Computed values

compound	system	method	remark	result
an isolated pair of neutral Be and W atoms	lowest electronic state found	scalar-relativistic r2SCAN	-	highest occupied orbital eigenvalue ε_H at 0.15 Å -5.26 eV; highest occupied orbital eigenvalue ε_H at 0.2 Å -4.87 eV; highest occupied orbital eigenvalue ε_H at 0.25 Å -5.95 eV; highest occupied orbital eigenvalue ε_H at 0.3 Å -6.11 eV; highest occupied orbital eigenvalue ε_H at 0.35 Å -6.27 eV; highest occupied orbital eigenvalue ε_H at 0.4 Å -5.93 eV
TaBr3 adsorbed on N-terminated ε-TaN(10-11)	-	detailed balance with unit sticking on RPBE//rev-vdW-DF2	the same calculation in rev-vdW-DF2 missed its lab check on binding energies	log10 of the thermal desorption rate constant k_des in s⁻¹ at 200 °C -23.9; log10 of the thermal desorption rate constant k_des in s⁻¹ at 300 °C -16.4; log10 of the thermal desorption rate constant k_des in s⁻¹ at 400 °C -11.2
bare a-InGaZnO4 surface	C atom (bonded to H, 2 C and Pt; one of 3 alike) of intact adsorbed Pt(MeCp)Me3, adsorbed at an areal density of 0.86/nm²	r2SCAN+rVV10	one small patch, and a learned potential made the glass	bond length d(C-H) 1.08 Å; smallest bonded C–C distance 1.42 Å; upper end of the C–C bond-length range 1.45 Å; bond length d(C-Pt) 2.37 Å; z − z(top heavy atom of the adsorbate-free surface) 1.0 Å
a-Al2O3 slab with 7.2 surface OH per nm²	MoCl5 adsorbed on a full inhibitor layer of (dimethylamino)trimethylsilane (bound by SiMe3(NMe2) + H* → SiC3H9* + C2H7N; 2.7 per nm²), less one molecule per cell,, cell footprint 1.11 nm²	transition-state theory on optB88-vdW//r2SCAN+rVV10	not checked against measurements; one patch of a glass that a learned potential made; the slab has a lower form; with estimated vibrations	Arrhenius E_des for intact molecular desorption at 400 °C 1.57 eV; log10 of the first-order rate constant for molecular desorption in s⁻¹ at 250 °C 1.9; log10 of the first-order rate constant for molecular desorption in s⁻¹ at 400 °C 5.4; log10 of the first-order rate constant for molecular desorption in s⁻¹ at 550 °C 7.5
nitrogen vacancy near the Si3N4/Si(001) interface	site in the amorphous Si3N4 film, 2.1 Å off interface 1, CN = 3 (Si)	DFT-HSE06	one site in one model; this method missed its lab check	effective U for charge state 0 0.77 eV
substrate-free ZrO2 film with a thickness of 6 cation layers, cut parallel to the (001) plane of the polar Pca21 crystal	bulk polarization along c, both surfaces with 1 HF adsorbed apiece per 27 Å² cell, surface polarity assigned as cleaved	one-shot HSE06 on r2SCAN+rVV10 orbitals and geometries	not checked against measurements; the film left that phase as it relaxed, and what it became depends on the search; sensitive to the arrangement of H; the k-mesh can miss a band edge	ionization potential (IP) on the positive-polarization side 8.30 eV; ionization energy of the negative polar surface 8.50 eV; χ (P⁺ surface) 2.75 eV; depth of the conduction band minimum below the vacuum level of the negative polar face 2.95 eV; calculated VBM–CBM gap (counting any surface states) 5.55 eV
C49-TiSi2(021) slab (bulk axes a < c < b) with a layer of F adatoms on its Si-terminated surface	1.36 nm² of surface per periodic cell	rev-vdW-DF2	the surface itself rearranges; lies above a mixture of thinner and denser layers in rev-vdW-DF2	work function at a coverage of 7.4 per nm² 5.94 eV; mean atoms-in-molecules (Bader) net charge per adsorbate at 7.4 per square nanometre -0.86 e
thermal CoSi ALD on Co/Si-terminated CoSi(100) using the pulse sequence Co(iPr-dad)2/SiCl4/H2	doses: 10 Pa for 2 s then 100 Pa for 10 s then 100 Pa for 10 s, with 5 s purges, iPr-dad: 1,4-diisopropyl-1,4-diazabutadiene	a mean-field microkinetic model on optB88-vdW//rev-vdW-DF2 (worse than guessing on published processes)	this model missed its lab check; growth from the precursor alone may be false; the model has no sink for the precursor's carbon, so any that stays limits growth; no sign that the precursor is stable	maximum ALD window temperature in a 50–400 °C scan 400 °C
bare monoclinic HfO2(-111)	one impact of a neutral 50 eV Ar atom, incident along the normal, aimed at a point 0.1 Å from the highest Hf atom, on a line that passes 1.69 Å from O at the top and 0.10 Å from Hf 0.9 Å below the top, slab at 0 K, depths below the host's highest atom, negative above it	r2SCAN molecular dynamics	the pseudopotentials make the closest collision's repulsion too high; one trajectory, not a mean	slab KE at t = 0.8 fs 0.00 eV; slab KE at t = 5 fs 0.00 eV; slab KE at t = 9.2 fs 0.00 eV; slab KE at t = 13.4 fs 0.02 eV; slab KE at t = 17.7 fs 0.26 eV; slab KE at t = 22.8 fs 6.76 eV
Ni in place of one Cu atom 2.5 Å below the Cu(110) surface	-	rev-vdW-DF2	this method missed its lab check on pure metals	ΔE_subst with ferromagnetic Ni(s) as source and Cu(s) as sink 0.03 eV; ΔE_seg (this site minus the equivalent site at 3.7 Å depth) 0.08 eV
H-terminated diamond(111) (one H per surface C atom)	loss peak (mostly the C-H stretch of CH bonded to three C) in the infrared difference spectrum (after less before, reacting groups only, field normal to the surface, 20 cm-1 line width) of the step C-H* + HfCl4 → C-HfCl3* + HCl, cell covering 0.9 square nanometres	r2SCAN+rVV10	the product may have lower forms	ω_harm 2920 cm^-1
gaseous SnH2Br2	name: dibromodihydridotin	PBE0-D3(BJ)//ωB97X-D3(BJ)	not checked against measurements; an electronic state is unsure	ionization energy without geometry relaxation 10.22 eV